Calculated properties

Within phonons alone in r2SCAN, at 300 K, ZnTi₂C (R-3m) is found to have an electron λ_mfp (300 K, r2SCAN) of 5.1 nm. AlB2-type NbB₂ (P6/mmm) was studied in phonons alone in r2SCAN, at 300 K, where its electron λ_mfp (300 K, r2SCAN) equals 6.6 nm.